DFT results

La2 Sn3 (P4/mbm, no. 127) / r2SCAN meta-GGA / nearest neighbours (Sn–Sn) 2.87 Å / nearest neighbours (La–Sn) 3.25 Å
Zn1 Zr4 (I4/m, no. 87) / r2SCAN meta-GGA / nearest neighbours (Zr–Zr) 2.97 Å / nearest neighbours (Zr–Zn) 2.98 Å
Ca1 Ir1 Si2 (Cmcm, no. 63) / r2SCAN meta-GGA / nearest neighbours (Ir–Si) 2.43 Å / nearest neighbours (Ca–Ir) 2.95 Å
In3 Sc1 Zr1 (P2_1/c, no. 14) / r2SCAN meta-GGA / nearest neighbours (Zr–In) 2.94 Å / nearest neighbours (Sc–In) 3.03 Å / nearest neighbours (In–In) 3.07 Å
I1 In1 Li2 O6 (R3, no. 146) / r2SCAN meta-GGA / nearest neighbours (I–O) 1.87 Å / nearest neighbours (Li–O) 1.95 Å / nearest neighbours (In–O) 2.11 Å
In5 Zn3 (Cmmm, no. 65) / r2SCAN meta-GGA / nearest neighbours (Zn–In) 2.92 Å / nearest neighbours (In–In) 3.06 Å
hilgardite-3A (Ca2B5O9Cl·H2O) (P1) / r2SCAN meta-GGA / nearest neighbours (H–O) 0.96 Å / nearest neighbours (B–O) 1.35 Å / nearest neighbours (H–Cl) 2.25 Å / nearest neighbours (Ca–O) 2.36 Å
Au2 Sr1 Zn3 (P6/mmm, no. 191) / r2SCAN meta-GGA / nearest neighbours (Au–Zn) 2.70 Å / nearest neighbours (Sr–Au) 3.22 Å
Hg1 Mn4 S8 (P-1, no. 2) / r²SCAN+rVV10 / nearest neighbours (Mn–S) 2.30 Å / nearest neighbours (Hg–S) 2.40 Å
La6 Pd1 Zn5 (Cmmm, no. 65) / r2SCAN meta-GGA / nearest neighbours (La–Zn) 3.17 Å / nearest neighbours (La–Pd) 3.19 Å
Cu1 Mg2 O8 Ta2 (C2/c, no. 15) / r2SCAN meta-GGA / nearest neighbours (Ta–O) 1.84 Å / nearest neighbours (Cu–O) 1.91 Å / nearest neighbours (Mg–O) 1.98 Å
Cs7 Fe4 S8 (Cc, no. 9) / r²SCAN+rVV10 / nearest neighbours (Fe–S) 2.17 Å / nearest neighbours (Cs–S) 3.40 Å
Ge1 Ru5 Si2 Zr2 (P4/mbm, no. 127) / r2SCAN meta-GGA / nearest neighbours (Ru–Si) 2.34 Å / nearest neighbours (Ru–Ge) 2.62 Å / nearest neighbours (Zr–Si) 2.74 Å
Cu1 Sr6 Zn5 (Cmmm, no. 65) / r2SCAN meta-GGA / nearest neighbours (Sr–Zn) 3.29 Å / nearest neighbours (Sr–Cu) 3.31 Å
As1 K1 Pd1 (C2/m, no. 12) / r²SCAN+rVV10 / nearest neighbours (Pd–As) 2.45 Å / nearest neighbours (K–Pd) 3.07 Å
Cu3 Pt2 (R-3m, no. 166) / r2SCAN meta-GGA / nearest neighbours (Cu–Cu) 2.49 Å / nearest neighbours (Pt–Cu) 2.65 Å